Computed values

formula  system  functional  remark  result
(111) surface of silicon with one H atop every top-layer Si atom  etch step I(g) → I (on the site's own Ge), with the surface's Ge-I parted (the first reaction of I• near the Ge-Si back bond of (*Si)GeI3), surface unit cell of 1.15 nm²  transition-state theory on r²SCAN+rVV10  this method missed its lab check on barriers; a barrierless path may exist; another bond may react more easily; semilocal DFT tends to lower or remove radicals' barriers  log10 k_ads→TS (s⁻¹) at 25 °C, adsorbed state as reactant -0.6; log10 k_ads→TS (s⁻¹) at 250 °C, adsorbed state as reactant 5.1; log10 k_ads→TS (s⁻¹) at 600 °C, adsorbed state as reactant 8.1
Si0.5Ge0.5(100), with OH on each dimer's Si and H on its Ge, on alternate sides of the row  etch step (*Ge)2(*GeH)Si(OH) + HF(g) + HF(g) → (*Ge)2(*GeH)SiF + HF(g) + H2O(g) (HF replacing OH, with a second HF as the proton's relay), at the Si that starts bonded to O at 1.66, Ge at 2.39, Ge at 2.39 and Ge at 2.46 Å, whose 1.66 Å bond breaks, 1.22 nm² cell  transition-state theory on HSE06-D3(BJ)//r²SCAN+rVV10  r2SCAN+rVV10 missed its lab check on barriers; one random arrangement of the alloy  log10 of the elementary-step rate constant in s⁻¹ from the adsorbed state at T = 25 °C -3.2; log10 of the elementary-step rate constant in s⁻¹ from the adsorbed state at T = 250 °C 3.2; log10 of the elementary-step rate constant in s⁻¹ from the adsorbed state at T = 600 °C 6.5
α-cristobalite SiO₂(101) with 4.9 single Si-OH groups per nm²  reaction O-Mo(NtBu)2(NMe2)* + H → O-Mo(NtBu)2* + HNMe2 (ligand's removal by a hydrogen atom; following O-H* + Mo(NtBu)2(NMe2)2 → O-Mo(NtBu)2(NMe2)* + HNMe2; the grafted Mo is bonded to one O of the surface), surface cell area 1.63 nm²  transition-state theory on rev-vdW-DF2//r²SCAN+rVV10  not checked against measurements; the surface has already gained unpaired spins  log10 k_ads→TS (k in s⁻¹) at 100 °C 9.7; log10 k_ads→TS (k in s⁻¹) at 200 °C 10.4; log10 k_ads→TS (k in s⁻¹) at 300 °C 10.9; log10 k_ads→TS (k in s⁻¹) at 400 °C 11.2